According to r2SCAN+rVV10, the reaction Hf-O-H* + LaCp3 → Hf-O-La(C5H5)2* + CpH (next cycle's ligand exchange; following O-H* + HfCl4 → O-HfCl3* + HCl and then O-HfCl3* + H2O → O-HfCl2(OH)* + HCl and then O-HfCl2(OH)* + H2O → O-HfCl(OH)2* + HCl and then O-HfCl(OH)2* + H2O → O-Hf(OH)3* + HCl; the grafted Hf is bonded to one O and one OH of the surface) on α-cristobalite SiO2(101) with 4.9 single silanols per nm² (1.63 nm² cell) (remark: this method missed its lab check on barriers) has an activation energy from the adsorbed state of 0.71 eV, a relative energy of the transition state (zero = separated reactants) of -0.81 eV, a reverse activation energy from the adsorbed products of 0.55 eV and a ΔE‡_overall, largest rise from any state to a subsequent one, desorption step included of 1.25 eV. According to rev-vdW-DF2, MoF adsorbed on Mo(110) already carrying 7.1 N adatoms per square nanometre (lateral cell area: 1.12 nm²) has a net adsorbate charge (Bader partitioning of the electron density) of 0.82 e, a ΔΦ (after minus before adsorption) of -0.04 eV and a highest harmonic vibrational frequency of the adsorbate of 647 cm^-1. At the optB88-vdW//rev-vdW-DF2 level, AlCl* → Al* + Cl* on Cu(111) (remark: the same calculation in rev-vdW-DF2 missed its lab check) shows a forward barrier Ea,fwd, referenced to the adsorbed reactant of 0.96 eV and a transition-state energy relative to the gas-phase reactant of -1.13 eV. According to a collision-limit estimate on CCSD(T)//PBE0-D3(BJ), the gas-phase reaction Pd(PF3)3 → Pd(PF3)2 + PF3 (remark: not checked against measurements) has an upper limit of log10 k∞ (k∞ in s⁻¹) at 200 °C of 7.1, an upper limit of log10 k∞ (k∞ in s⁻¹) at 300 °C of 9.0 and an upper limit of log10 k∞ (k∞ in s⁻¹) at 400 °C of 10.3. At the r²SCAN level, an In atom (bonded to 5 O; 3.20 Å from the defect) at an O vacancy holding one H (charge -1; as H on metal; the missing O was bonded to 1 In, 1 Ga and 1 Zn; nearest metals In at 1.6 Å, Ga at 1.7 Å, Zn at 2.5 Å, Zn at 2.7 Å and Ga at 3.7 Å) in amorphous InGaZnO4 (remark: such values missed their lab check, which had only other elements; a learned potential made the glass; metals trap two of the electrons, and in HSE06 such forms are almost never as stable as charge +1) shows a ¹¹⁵In NQCC (C_Q) of -224 MHz and a quadrupolar asymmetry parameter ηQ of 0.40. At the LAK on r2SCAN geometries level, an In atom (bonded to 5 O and 1 H; to 5 O without the defect; 1.90 Å from the defect) at interstitial H (charge -1; as H on metal; nearest metals Zn at 1.8 Å, In at 1.9 Å, Zn at 2.8 Å, Ga at 3.0 Å and Zn at 3.2 Å) in amorphous multicomponent oxide with In, Ga and Zn cations in a mole ratio of 1:2:1 (remark: such values missed their lab check, which had only other elements; a learned potential made the glass; usually not the lowest form at this charge; includes a lasting rearrangement of the glass) shows a ¹¹⁵In NQCC (C_Q) of -201 MHz. At the LC-ωPBE-D3(BJ)/SMD//B3LYP-D4 level, F⁻-mediated splitting of Si(OH)3-OSiH3 (SiO2 model cluster) at its Si–O bond under aqueous conditions (1 further explicit water, etchant at 1 mol/L, associative path) (remark: this method missed its lab check; with so few waters the separated reactants lie too high, so the etchant seems too reactive) shows a Gibbs free energy of the reactant complex relative to the separated reactants at 25 °C of -13.5 kJ/mol, a G(TS1) − G(separated reactants) for Si–F formation at 25 °C of 13.0 kJ/mol, a Gibbs free energy of the intermediate (adduct) relative to the separated reactants at 25 °C of -9.9 kJ/mol, a ΔG_TS2 relative to the free reactants (Si-O breaking, T = 25 °C) of 32.3 kJ/mol and a ΔG(separated reactants → product complex) at 25 °C of 8.6 kJ/mol. According to DD-r2SCAN, Cd_Al in 2H-aluminium nitride (minimum-energy configuration at every charge state) (remark: not checked against measurements) has an Ω_rel for q = -1 with EF at the valence-band maximum of 10.4 Å³, a ΔV_rel (q = -1, EF = EC) of 3.4 Å³, a ∂E^f/∂ε_biax, (001) plane, tensile ε > 0, q = -1, EF = VBM of -311 meV/% and a rate of change of formation energy with axial tensile strain, stress applied along [100] only, charge -1, electron chemical potential at the valence band maximum of -111 meV/%. According to PBEsol + Boltzmann transport with a constant relaxation time, CdAuCa in No. 62 (r2SCAN-optimized geometry with lattice parameters b < a < c) (remark: the same calculation in r2SCAN missed its lab check on Hall coefficients for a constant mean free path; a component's sign depends on the scattering that is assumed) has an ordinary RH at 295 K (H ∥ a, low-field limit, negative if electron-like) of 3.75 ×10⁻¹⁰ m³/C, an ordinary RH (B ∥ b, B → 0, 295 K) of -1.98 ×10⁻¹⁰ m³/C, an ordinary part of the weak-field Hall coefficient at 295 K for H//c (RH < 0 if electron-like) of -0.183 ×10⁻¹⁰ m³/C and an ordinary Hall coefficient R0 in the weak-field limit at 295 K, averaged over directions (negative for electron-like carriers) of 0.530 ×10⁻¹⁰ m³/C. At the LC-ωPBE-D3(BJ)/SMD//B3LYP-D4 level, acid hydrolysis of the Si–N bond in the silicon nitride cluster model Si(NH2)2F-NHSiH3 by H3O⁺ in aqueous solution (plus 4 explicit H2O, etchant conc. 1 M, proceeding associatively) (remark: this method missed its lab check) shows a ΔG(separated reactants → product complex) at 25 °C of -106.7 kJ/mol. At the r2SCAN+rVV10 level, the removal of one surface atom as GeF4(g) on Si0.5Ge0.5(100)-(2×1) with one H per dimer atom, after substituting F for 3.3 H per nm² (A = 1.23 nm² per surface cell) (remark: not checked against measurements; an upper bound; one random arrangement of the alloy) shows an E_rem, lowest value among the sites found, any ligands sourced from the surface of 9.24 eV. According to HSE, substitutional F at the O site in amorphous In2O3 (mean over 7 sites with 4 In around the replaced O) (remark: a learned potential made the glass; not checked against measurements; the sites that gave a value needn't be typical) has an energy of reaction of ½F2 with the oxygen vacancy of charge +2 to give a filled site of charge +1 (Fermi level at the bottom of the conduction band, negative if energetically favourable) of -3.94 eV.